binary-encounter-Bethe (BEB) theory on Hartree-Fock orbitals with an ωB97M-V threshold predicts that gaseous Ti(NHMe)4 (name: tetrakis(methylamido)titanium) (remark: not checked against measurements; Hartree-Fock's electronic state may differ from DFT's) has an electron-impact TICS at 10 eV of 0.792 Å², an electron-impact TICS at 12 eV of 1.97 Å², an electron-impact TICS at 15 eV of 4.10 Å², an electron-impact TICS at 20 eV of 9.28 Å², an electron-impact TICS at 30 eV of 16.9 Å² and an electron-impact TICS at 50 eV of 23.4 Å². r²SCAN+rVV10//rev-vdW-DF2 predicts that the reaction Ru(Me-amd)(CO)* → Ru(CO)* + Me-amd* on Ru(10-11) (Me-amd: N,N'-dimethylacetamidinate) (remark: this method puts whole depositions too far uphill; close to its periodic image, so may depend on the cell's size) has a reaction energy relative to isolated adsorbed species, without coadsorbate interactions of -0.22 eV. HSE06 ΔSCF on r²SCAN geometries gives an O atom (neighbours In at 2.13 Å (which has 6 O), In at 2.16 Å (4 O), In at 2.20 Å (5 O), In at 2.57 Å (6 O); 2.88 Å from the defect) at an O vacancy holding one H (charge -1; as H on metal; the missing O was bonded to 3 In; nearest metals In at 2.0 Å, In at 2.0 Å, In at 2.2 Å, In at 3.3 Å and In at 3.8 Å) in amorphous In-Zn oxide (In:Zn = 2:1) (remark: not checked against measurements; a learned potential made the glass; the structure isn't a minimum in HSE06; it may ionize in a larger cell; metals trap two of the electrons, and in HSE06 such forms are almost never as stable as charge +1; includes a lasting rearrangement of the glass; without the cell's charged background, about 0.2 eV higher per unit of positive charge) an O 1s BE shift vs. mean O BE of the defect-free film of 0.01 eV. scalar-relativistic Hartree-Fock predicts that an isolated pair of neutral Hf and Os atoms (lowest electronic state found, spin-unrestricted) (remark: unlike r2SCAN's) has a net number of unpaired electrons at 0.8 Å of 0.00 and a net number of unpaired electrons at 2 Å of 2. HSE06 (partly with r²SCAN force constants) + T-matrix and Boltzmann transport gives a substitutional Nb impurity at the Hf site (NbHf) in monoclinic hafnium dioxide (defect charge +1, conc. 1E20 cm-3, w/o free-carrier scattering, directional avg.) (remark: the same calculation in r2SCAN missed its lab check on dopants that give free carriers; the defect's scattering is probably a little low; the host's anharmonic force constants fit less well than usual) a lattice thermal conductivity at 300 K with a boundary scattering length of 20 nm of 5.16 W/m-K, a lattice thermal conductivity at 300 K with a boundary scattering length of 100 nm of 8.01 W/m-K and a lattice thermal conductivity at 300 K with a boundary scattering length of 1000 nm of 11.1 W/m-K. rev-vdW-DF2 gives atomic F adsorbed on Si-terminated ZrSi2(021) (axes c < a < b) a vibrational zero-point energy change accompanying adsorption of 0.05 eV, an adsorbate net charge from Bader charge analysis of -0.86 e, a Δφ on adsorption at 0.92 nm² per adsorbate of -0.03 eV and a largest harmonic frequency of the adsorbed species of 472 1/cm. PBE0-D3(BJ) predicts that the gas-phase reaction Sc(dmap)3 + H2O → Sc(OH)(dmap)2 + Hdmap (dmap: 1-dimethylamino-2-propoxo) (remark: not checked against measurements; the saddle lies below the separated products; the reactants first form a complex; the barrier from the reactants' complex may be much higher) has an enthalpy of activation at 298 K (one step, relative to separated reactants) of -19.8 kJ mol⁻¹ and a ΔS^‡ of the elementary step at 298 K and 1 bar, vs. separated reactants of -173 J/(mol K). r²SCAN+rVV10 gives the reaction WF6 → WF5* + F* (opening one of the surface's Si-O bonds) on a-SiO2 slab with 4.1 surface OH per nm² (1.45 nm² supercell) (remark: one patch of a glass that a learned potential made; the slab has a lower form) a W–O bond length of the newly formed bond in the product of 1.84 Å and a F–Si bond length of the newly formed bond in the product of 1.57 Å.